DFT results

compound  symmetry  system  theory  remark  result
(11$\bar{2}$0)-oriented AlCu$_2$Ba surface  No. 166  12.8 Å film  GGA-PBEsol  doubtful  DOS within ~0.2 eV of E$_F$ 0.765 states/eV per atom
Al$_3$Zn$_2$LiNi$_3$Sc$_3$  No. 44  -  r²SCAN  -  density ρ 5.037 g/cc; mean NN distance 2.640 Å; lattice parameter a 4.333 Å; lattice parameter b 13.04 Å; length of lattice vector c 6.182 Å; mean bond length at the Zn site for 8-fold coordination 2.672 Å
Ru3CuAl6  Amm2  (010) surface, 6.5 Å film  HSE  doubtful: it includes the strain energy of another functional's geometry  surface energy γ 1.79 J m⁻²
(11$\bar{2}$0)-oriented InKSbH surface  No. 160  6.8 Å film  MS-PBEl  -  IP 3.81 eV
CaMg6Cu6  P6/mmm  neutral Ca-on-Mg antisite (14-fold site), 39-atom cell, from the pure elements  LDA  doubtful: it includes the strain energy of another functional's geometry  E$_{form}$ -0.02 eV
CoTeBr  No. 12  atomically thin sheet, 2 layers  HSE  -  CBM depth below vacuum 4.13 eV
(100)-oriented CuAuSrGe$_2$ surface  No. 119  6.5 Å film  HSE  -  DOS within ~0.2 eV of E$_F$ 0.356 states/eV per atom
(0001)-oriented Cr$_3$N$_2$ surface  No. 167  7.1 Å film  LDA  -  work function Φ 5.97 eV
TaMoS2Te2  Pm  sheet, 3 layers  rVV10  -  DOS within ~0.2 eV of E$_F$ 0.697 states/eV per atom
B2 ruthenium monoaluminide  -  aluminum-site lithium, 1 in 16  HSEsol  -  DOS within ~0.4 eV of E$_F$ 0.628 states/eV per atom
(110)-oriented Co$_3$MoW$_2$ surface  No. 25  8.5 Å film  r²SCAN  -  mean NN distance 2.456 Å; film thickness (nucleus to nucleus) 6.456 Å; shortest interatomic distance 2.409 Å
Te2Se  R3m  sheet, 2 layers  LDA  -  cleavage energy E$_{cl}$ 0.33 J m⁻²
FeGeO3 clinopyroxene  C2/c  (001) surface, 7.5 Å film  HSE  -  total magnetic moment per atom 0.80 μB per atom
TaAg$_2$PO$_6$  No. 12  -  GGA-PBEsol  -  average volume per atom 13.4 A^3/atom
(010)-oriented Bi$_2$NbCaO$_8$ surface  No. 65  10.7 Å film  HSE12  doubtful: it includes the strain energy of another functional's geometry  surface energy γ 0.51 J m⁻²
InGa3AlSb5  Cm  -  PET-OMat-S (machine-learned potential)  -  heat of formation -0.13 eV/atom